Computed values

Ca3Al2Ge3O12 in Ia-3d
functional: hybrid DFT (HSE06)
calculated electronic band gap: 5.68 eV
experiment: optical gap 6.0 eV (garnet, approximate, absorption edge near 210 nm, diffuse reflectance)

Pb$_2$WO$_5$ in C2/m
functional: r2SCAN+U
V/N: 17.6 Å³ per atom

MgCu4In in F-43m, (100) surface
functional: PET-MAD, on structures that it relaxed and DFT didn't
remark: on (100), O next to Mg, H to Cu and Mg
activation energy for H$_2$O* dissociation (ML potential energies and geometries): 0.76 eV
transition-state energy E$_{TS}$ for dissociative adsorption of H$_2$O (ML force field for both relaxation and energies): -0.20 eV

NaCl-type BaO, no spin
functional: DFT (r2SCAN)
V/N: 21.3 Å³ per atom

chalcopyrite BeSiAs$_2$ in I-42d
functional: r2SCANh
ΔH$_f$: -0.31 eV per atom

Fe$_5$Ga$_2$Ge in I4/mmm
functional: DFT (r2SCAN)
largest local moment: 2.68 μ_B
J$_s$: 0.00 T
Fermi-level spin polarization magnitude: 0.00 %
FM stabilisation energy against the most favourable competing order: -35 meV per magnetic atom

Hf$_6$NiSb$_2$ in P-62m
functional: r2SCAN+rVV10
V/N: 20.3 Å³ per atom

Cu$_2$GeTe$_2$S in Imm2
functional: r2SCAN+rVV10
crystal elongation from the Wulff construction: 1.03
particle flatness (Wulff model): 1.028
area fraction of the dominant facet family in the Wulff shape: 28 %
average surface energy of the equilibrium crystal shape: 0.45 J m⁻²
energy of formation of a 5 nm nanocrystal: -0.073 eV per atom
sphericity of the Wulff shape: 0.91